When a Hf atom (in C3H8HfN; bonded to N, and to 3 O of the surface) of the adsorbed product of the step O-H* + (O)2Hf(NEtMe)2* → (O)3Hf(NEtMe)* + HNEtMe (earlier: Hf(NEtMe)4 binds at O-H and loses NEtMe as HNEtMe, then the grafted group loses NEtMe as HNEtMe to another O-H) on hydroxylated m-HfO2(-111) slab with 2.3 singly coordinated and 2.3 bridge-bonded OH groups per nm² of surface (adsorbate coverage of 0.76 per nm²) is calculated with HSE06 ΔSCF on r²SCAN+rVV10 geometries (remark: its lab check passed, but had no case like this; its calibration, in a metal, may not carry over; the product may have lower forms; less sure for a transition metal in a compound), the Hf 4f7/2 core ionization energy (relative to the vacuum level of the surface with no adsorbate, calibrated using one experimental peak) is 20.87 eV.